First-principles data

Calculations on Ca6SeTe5 in C2/m, #12 with r2SCAN (remark: doubtful) yield a mean electron effective mass of 0.37 m_e.

With PBEsol, we obtain for Ba4Zn3F14 in P-62m a mean electron effective mass of 0.57 m_e.

With PBEsol, we obtain for ordered Mg0.5Cd0.5S0.5Se0.5 in Pm, #6 a mean electron effective mass of 0.16 m_e.

Calculations on Mg2Pb3S3Se2 in R-3m, #166 with AM05 yield a mean electron effective mass of 0.28 m_e.

With PBEsol, we obtain for ordered CuIn0.5Al0.5Te2 in I-4, #82 a mean electron effective mass of 0.06 m_e.

With r2SCAN, we obtain for SnSe (tin(II) selenide) in P2_1/m, #11 a mean electron effective mass of 0.19 m_e.

Calculations on Cu2ZnSiSe4 (copper zinc silicon selenide) in P1, #1 with r2SCAN yield a mean electron effective mass of 0.13 m_e.

Calculations on Al4Te4BrClI2 in P1 with LDA yield a mean electron effective mass of 0.39 m_e.